DFT (r2SCAN) run on Co2CuGe3 [P21/c] finished: density = 8.23 g/cm³, energy above competing phases = 55 meV/atom, cohesive energy = 4.18 eV/atom, states at Fermi level = 0.22 per eV per atom
DFT (r2SCAN) run on AlGeBi [Cc] finished: density = 5.88 g/cm³, energy above competing phases = 64 meV/atom, cohesive energy = 3.19 eV/atom, states at Fermi level = 0.00 per eV per atom
r2SCAN+rVV10 run on monoclinic Sn3Se5 [P21/m] finished: density = 5.77 g/cm³, energy above competing phases = 14 meV/atom, cohesive energy = 3.43 eV/atom
DFT (r2SCAN) run on rhombohedral Al3SrGe2 [R-3m] finished: density = 3.84 g/cm³, energy above competing phases = 45 meV/atom, cohesive energy = 3.75 eV/atom, states at Fermi level = 0.12 per eV per atom
DFT (r2SCAN) run on orthorhombic Ir2Sc2B [Amm2] finished: density = 11.12 g/cm³, energy above competing phases = 142 meV/atom, cohesive energy = 6.58 eV/atom, states at Fermi level = 0.44 per eV per atom
DFT (r2SCAN) run on monoclinic PtSrSe2 [P21/c] finished: density = 7.03 g/cm³, energy above competing phases = 49 meV/atom, cohesive energy = 4.47 eV/atom
DFT (r2SCAN) run on tetragonal Pd5VTe [P4/mmm] finished: density = 9.98 g/cm³, energy above competing phases = 38 meV/atom, cohesive energy = 4.19 eV/atom, states at Fermi level = 0.50 per eV per atom
DFT (r2SCAN) run on monoclinic Cu3LaO6 [C2/m] finished: density = 5.81 g/cm³, energy above competing phases = 66 meV/atom, cohesive energy = 4.65 eV/atom